Q: What does r2SCAN+rVV10 give for the (10-10) surface of NiWP2 in P63/mmc (14.4 Å film)?
A: The N(E) within ~0.2 eV of E<sub>F</sub> is 0.415 states/eV per atom.

Task: estimate the LDA result for SnGe<sub>3</sub> in R3m, rhombohedral.
Answer: formation energy from the elements 0.04 eV per atom

Q: What does HSE06 give for a SiN<sub>2</sub>(001) slab in Pa-3, cubic (11.1 Å film)?
A: The calculated lowest direct bandgap is 4.825 eV.

Task: estimate the LDA result for PdIn in Pm-3m.
Answer: N(E) within ~0.4 eV of E<sub>F</sub> 0.356 states/eV per atom